DFT results

DD-PBE0 on HSE06 geometries run on ferroelectric orthorhombic hafnium(IV) oxide, native O interstitial, charge -1, spin 1/2, about C1 symmetry, nucleus: Hf with 7 O at 2.05 to 2.21 Å, 2.07 Å from the atom with the most spin (remark: this charge is never the stable one; the electron may be partly the host's own; the isotropic part lacks core polarization) finished: Hf-177 isotropic HFCC = -11.0 MHz, dipolar ¹⁷⁷Hf hyperfine coupling constant T (A∥ = a_iso + 2T) = -0.43 MHz